DFT results

ordered Mg₀.₅Zn₀.₅SiN₂ [Pc] / PBE (remark: doubtful: it includes the strain energy of another functional's geometry) / energy of mixing from ZnSiN2 and MgSiN2 in the Pna21 structure: -4.225 meV/atom
MgZn3Si4N8 [P1] / PBE (remark: doubtful: it includes the strain energy of another functional's geometry) / energy of mixing from ZnSiN2 and MgSiN2 in the Pna21 structure: 0.042 meV/atom